Calculated properties

| crystal | system | theory | remark | binding energy of the Co 2p3/2 photoemission line (zero at the Fermi level, calibrated using one measured line) [eV] |
|---|---|---|---|---|
| Co(0001) (clean surface) | surface Co atom (bonded to 9 Co, and to Cl of the adsorbate; 0.1 Å above the adsorbate-free surface's top heavy atom; one of 4 alike) beside intact adsorbed ZrCl4, 1.19 nm⁻² coverage | r2SCAN ΔSCF on r2SCAN+rVV10 geometries | its lab check passed, but had no case like this; its calibration, in a metal, may not carry over; about the mean of a spin-split line | 778.24 |